Simulation summary

formula & symmetry & system & theory & result \\
\hline
Al$_{2}$B$_{2}$N$_{3}$As & No. 160 & at 3 GPa & PBE+D4 & mean density of states in a window of roughly ±0.2 eV centred on E$_{F}$ 0.094 states/eV per atom \\
Ga$_{3}$AsSb$_{2}$ & No. 156 & - & DFT-LDA & formation energy per atom -0.17 eV per atom \\
In$_{3}$Ga$_{4}$As$_{3}$Sb$_{4}$ & No. 160 & - & MACE-MPA-0+D3(BJ) (machine-learned potential) & volume 28.7 Å³ per atom \\
Ag$_{11}$CuSn$_{4}$ & No. 25 & -1.2% biaxial strain in the (001) plane & PET-MAD-S 1.6 (machine-learned potential) & volume 18.3 Å³ per atom \\
Fe$_{2}$GaSb & No. 4 & -2.4% biaxial strain in the (001) plane & DFT (PBE) & volume 14.3 Å³ per atom \\
Zn5S3SeTe & Imm2 & - & DFT (PBEsol) & volume 21.5 Å³ per atom \\
Cd5SSe4 & R3m & +2% biaxial strain in the (001) plane & DFT (PBEsol) & volume 28.1 Å³ per atom \\
KLaNBr & No. 160 & -0.8% biaxial strain in the (11-20) plane & AM05 & volume 25.1 Å³ per atom \\